Computed values

TaIr5 (space group P2/m) by HSE => density of states within about 0.4 eV of the Fermi level 0.453 states/eV per atom
Th2N2Se (space group P-3m1), -1% uniaxial strain along [1-100] by r²SCAN => mean transverse strain 0.322 %
K2TiH6 (space group P-62m) by WC => electron effective mass 2.33 m_e
Ti4Cr (space group I4/m) by GGA-PBEsol => density of states within about 0.2 eV of the Fermi level 1.410 states/eV per atom, shear modulus (Hill average) 39.99 GPa, Young's modulus (Hill average) 108.5 GPa, elastic constant C11 172.1 GPa, elastic constant C12 104.3 GPa, elastic constant C13 87.00 GPa
Sr2LaAgF8 (space group I4/mmm) by TASK => electron effective mass 0.99 m_e
CsK2TlF4 (space group Cm) by r²SCAN-L => calculated band gap 4.00 eV
TiPdGeSi (space group Pmn21) by vdW-DF-cx => density of states within about 0.2 eV of the Fermi level 0.478 states/eV per atom
W7Ir (space group C2/m) by GGA-PBEsol => lowest optical phonon at the zone centre (negative if imaginary) 47.06 cm⁻¹, electron-phonon coupling constant λ 0.718, electrons' mean free path at 300 K 3.831 nm
Pb5SeTe4 (space group C2/m) by GAM => formation energy -0.33 eV/atom
Na2SrGeBr6 (space group R3) by HSE => density 3.534 g/cm³, mean distance to the nearest neighbour 2.875 Å, lattice constant a 7.464 Å, lattice constant c 20.03 Å, mean distance from the Ge site to its 6 nearest neighbours 2.838 Å
LaNiBN (space group P4/nmm) by r²SCAN => density of states within about 0.2 eV of the Fermi level 0.429 states/eV per atom, shear modulus (Hill average) 61.36 GPa, Young's modulus (Hill average) 163.0 GPa, elastic constant C11 240.5 GPa, elastic constant C12 102.5 GPa, elastic constant C13 138.1 GPa
Zr2Nb2AlGa (space group Cmcm) by HSE => volume 19.0 Å³/atom
AuAlS2 (space group Pccm) by r²SCAN+rVV10+SOC => hole mass (harmonic mean over directions) 0.298 m_e
SeAt (space group P-1) by HISS+SOC => calculated smallest direct gap 1.839 eV
GaAlNP (space group R3m), -0.5% biaxial strain in the (0001) plane by BLYP+D3(BJ) => energy relative to the unstrained cell 0.554 meV/atom, mean in-plane stress, positive in tension -1.077 GPa
Mo2Ru4AgAl (space group R-3m), -1.2% uniaxial strain along [0001] by r²SCAN (remark: without LO-TO splitting) => highest zone-center phonon 377 cm-1
RhZn2Ga (space group P63/mmc) by BLYP => calculated band gap 0.00 eV
KMgAuSe2 (space group P2/c) by PET-OMat-S+D3(BJ) (machine-learned potential) => shear modulus (Hill average) 9.11 GPa, Young's modulus (Hill average) 24.46 GPa, Poisson's ratio (Hill average) 0.343, longitudinal speed of sound in a polycrystal 2.692 km/s, transverse speed of sound in a polycrystal 1.316 km/s, elastic Debye temperature 147.8 K
NbRuBi (space group F-43m) by PET-MAD-S 1.6 (machine-learned potential) => volume 20.5 Å³/atom
MgYCuAs2 (space group Cm) by r²SCAN+D3(BJ)-ATM => volume 20.3 Å³/atom
Fe3Al (space group Fm-3m), +2% biaxial strain in the (001) plane, other dimensions held by SCAN => density of states within about 0.2 eV of the Fermi level 0.802 states/eV per atom, mean Fermi velocity 3.350 10⁵ m/s, spin polarisation near the Fermi level -57.36 %, largest spin moment on one atom 2.639 μB, energy relative to the unstrained cell 7.949 meV/atom, mean in-plane stress, positive in tension 4.964 GPa [experiment: unstrained Fe3Al (DO3, Fm-3m): ordered moment 2.18 μB (for Fe, 300 K, Fe_II site, spin moment, corrected to perfect atomic order)]
Ba3SrAsSe2I (space group Pm) by B3LYP => bulk modulus 30 GPa
Rb2Li2SiO4 (space group C2/m) by LDA => electron effective mass 0.37 m_e
Sc3PdGa5 (space group P-62m) by r²SCAN+D3(BJ) => formation energy -0.83 eV/atom